Computed values

## isolated Pt adatom on clean m-HfO2(-111), adsorbed without reacting with the surface
rev-vdW-DF2 results
remark: the same calculation in r2SCAN+rVV10 missed its lab check; rests on an intact structure that is metastable against reacting with the surface; a lower structure may have been missed; the program warned about an electronic state
binding energy against the free atom (positive if bound): 3.05 eV

## Mo adatom on single-layer 1T-HfS2, adsorbed without reacting with the surface
rev-vdW-DF2 results
remark: the same calculation in r2SCAN+rVV10 missed its lab check
binding energy against the free atom (positive if bound): 4.08 eV